Calculated properties

Compound & Symmetry & System & Functional & Remark & Result \\
\hline
AgCu$_{5}$ & Amm2, no. 38 & (010) face, 6.6 Å thin film & HISS & doubtful: it includes the strain energy of another functional's geometry & surface energy per unit area 1.27 J/m2 \\
CaY$_{2}$Se$_{4}$ & Imma, no. 74 & (110) face, 5.8 Å thin film & DFT-PBEsol & - & electron affinity (EA) 3.42 eV \\
Cr$_{2}$InTe$_{4}$ & I4$_{1}$/amd, no. 141 & - & DFT-PBEsol & - & cell parameter a 8.225 Å; unit cell dimension c 11.62 Å \\
stannite Cu$_{2}$HgSiTe$_{4}$ & I$\bar{4}$2m, no. 121 & (100) face, 12.2 Å thin film & DFT-HSE06 & - & calculated smallest valence-to-conduction band gap at the same k-point 0.674 eV \\
WTiO$_{4}$ & P2$_{1}$2$_{1}$2, no. 18 & (100) face, 9.3 Å thin film & HISS & doubtful: this k-mesh is coarse for a metal & electron affinity (EA) 5.31 eV \\
V$_{5}$Ga$_{3}$ & I$\bar{4}$m2, no. 119 & - & DFT-PBEsol & - & lowest ω$_{opt}$(Γ) (< 0 if imaginary) 116.3 1/cm \\
HfPdCuIn & F-43m & - & DFT-HSE06 & - & DOS near E$_{F}$ (about ±0.2 eV) 0.273 states/eV per atom; mean carrier speed at the Fermi energy 6.270 10⁵ m/s \\
Y$_{5}$Ge$_{2}$O$_{12}$ & C2/m, no. 12 & F incorporated on the O sublattice (site 3 of 4), 1/24 substitution & DFT-r2SCAN & - & ΔE$_{sub}$ -3.62 eV \\
Ti$_{4}$IrCo & P4/mmm, no. 123 & (101) face, 11.5 Å thin film & DFT-r2SCAN & - & DOS near E$_{F}$ (about ±0.2 eV) 0.708 states/eV per atom; spin polarization P close to the Fermi level 0.89 %; largest local spin magnetic moment μ$_{spin}$ 1.282 μ_B \\
GdCu2Si2 & I4/mmm & - & N12 & - & magnetic moment 1.37 Bohr magnetons per atom \\
Ta$_{5}$W$_{3}$ & Im$\bar{3}$m, no. 229 & - & DFT (LDA) & - & DOS near E$_{F}$ (about ±0.4 eV) 0.936 states/eV per atom \\
SrBi$_{2}$O$_{4}$ & C2/m, no. 12 & Ca incorporated on the Bi sublattice (site 2 of 2), 1/8 substitution & RS-DDH & - & calculated maximum gap around the Fermi energy 1.956 eV; calculated highest occupied to lowest unoccupied eigenvalue gap 1.780 eV; total spin moment per cell 1 μ_B; largest local spin magnetic moment μ$_{spin}$ 0.351 μ_B \\